Computed values

Calculations on NaCl-type lanthanum nitride with MACE-MPA-0 (machine-learned potential) yield a polycrystalline longitudinal elastic wave velocity vl of 5.500 km/s, a polycrystalline shear wave velocity of 3.007 km/s and a Debye temperature (elastic) of 376.7 K. Measurements on it find a Debye temperature of 300 K (B1, calorimetric, computed per mole of metal atoms only, low-temperature specific heat). Calculations on NbMn₂Ga in Fm3̄m, #225 with MACE-MPA-0 (machine-learned potential) yield a polycrystalline longitudinal elastic wave velocity vl of 6.057 km/s, a polycrystalline shear wave velocity of 3.357 km/s and a Debye temperature (elastic) of 459.8 K. Calculations on MoCr4Ga in F-43m with PET-OMat-S (machine-learned potential) yield a polycrystalline longitudinal elastic wave velocity vl of 6.417 km/s, a polycrystalline shear wave velocity of 3.174 km/s and a Debye temperature (elastic) of 452.5 K. With PET-OMat-S (machine-learned potential), we obtain for VTaMoIr in F4̄3m, #216 a polycrystalline longitudinal elastic wave velocity vl of 5.098 km/s, a polycrystalline shear wave velocity of 2.587 km/s and a Debye temperature (elastic) of 347.1 K. With DFT-PBEsol, we obtain for WMn2AlB4 in Pmmm a polycrystalline longitudinal elastic wave velocity vl of 7.394 km/s, a polycrystalline shear wave velocity of 4.381 km/s and a Debye temperature (elastic) of 693.6 K. Calculations on ordered AlP₀.₆₂₅Sb₀.₃₇₅ in Amm2, #38 with DFT-r2SCAN yield a polycrystalline longitudinal elastic wave velocity vl of 6.360 km/s, a polycrystalline shear wave velocity of 3.623 km/s and a Debye temperature (elastic) of 418.1 K. With PET-OMat-S (machine-learned potential), we obtain for V3CuN in Pm-3m (on the lattice of Co3CuN) a polycrystalline longitudinal elastic wave velocity vl of 8.207 km/s, a polycrystalline shear wave velocity of 3.473 km/s and a Debye temperature (elastic) of 536.6 K. Calculations on Pd₃Si in Pm3̄m, #221 (on the lattice of Ni3Si) with MACE-MPA-0 (machine-learned potential) yield a polycrystalline longitudinal elastic wave velocity vl of 8.913 km/s, a polycrystalline shear wave velocity of 3.833 km/s and a Debye temperature (elastic) of 583.8 K.